DFT results

Calculations on Gd2OS2 (010) (P21/c) (film thickness 10.4 Å) with HSE06 yield a net magnetization of 2.8 Bohr magnetons per atom.